Computed values

RPBE ΔSCF on r2SCAN+rVV10 geometries run on bare (001) surface of C54-TiSi2, surface Ti atom (bonded to H and 7 Si, and to C and Al of the adsorbate; 0.1 Å above the adsorbate-free surface's top heavy atom) beside intact adsorbed AlMe2(OiPr), surface coverage 0.64 nm⁻² (remark: its lab check passed, but had no case like this; the thin slab distorts; the surface is metastable, as it has a lower form; its calibration, in a metal, may not carry over; a bond of the surface opens) finished: Fermi-referenced Ti 2p3/2 XPS binding energy calibrated to a single measured peak = 453.90 eV
r2SCAN ΔSCF on r2SCAN+rVV10 geometries run on bare TiN(100) surface, surface Ti atom (bonded to 5 N, and to C of the adsorbate; level with the adsorbate-free surface's top heavy atom) beside the adsorbed product of the step Ru(dmbd)(CO)3 → Ru(dmbd)(CO)2* + CO* (dmbd = 2,3-dimethylbutadiene), surface coverage 0.86 nm⁻² (remark: its lab check passed, but had no case like this; its calibration, in a metal, may not carry over; the product may have lower forms) finished: Fermi-referenced Ti 2p3/2 XPS binding energy calibrated to a single measured peak = 454.70 eV
r2SCAN ΔSCF run on monoclinic ZrO2(010) slab contacted on both sides by TiN(001), with a surplus of 5.5 O atoms nm⁻², Ti atom (bonded to 1 O at 1.85 Å and 5 N at 2.11 to 2.34 Å; 2.0 Å from the defect's centre; in the electrode's outer plane) at an O vacancy (2.0 Å into the monoclinic ZrO2(010) from the electrode's outer plane) in a stack (remark: atoms' shifts narrowly missed their lab check; one small model of the interface; includes a wider rearrangement of the stack; atoms move off their sites; the defect has rebonded away from its first site) finished: XPS binding energy of Ti 2p3/2 with respect to the Fermi level, calibrated to a single experimental line = 456.07 eV, Ti 2p core-level shift relative to the mean binding energy inside the defect-free electrode = 1.03 eV
PBEsol ΔSCF on r2SCAN+rVV10 geometries run on bare rutile TiO2(110), surface Ti atom (bonded to 5 O, and to Cl of the adsorbate; 1.4 Å below the adsorbate-free surface's top heavy atom; one of 3 alike) beside the adsorbed product of the step HfCl4 → HfCl3* + Cl*, coverage 0.87 per nm² (remark: its lab check passed, but had no case like this; its calibration, in a metal, may not carry over; the product may have lower forms; less sure, as electrons probably drifted into a level that the hole pulls down; less sure for a transition metal in a compound) finished: Ti 2p3/2 binding energy (referenced to the vacuum level of the adsorbate-free surface, calibrated to one measured line) = 463.41 eV
r2SCAN ΔSCF run on amorphous HfO2 between TiN(111) electrodes with 5.2 more O per nm², Ti atom (bonded to 6 N at 2.07 to 2.16 Å; 2.3 Å into the electrode from the electrode's outer plane) in a stack (remark: atoms' shifts narrowly missed their lab check; one small model of the interface; the stack has a lower, rebuilt form) finished: XPS binding energy of Ti 2p3/2 with respect to the Fermi level, calibrated to a single experimental line = 455.21 eV, relative Ti 2p binding energy (mean line inside the electrode set to zero) = 0.00 eV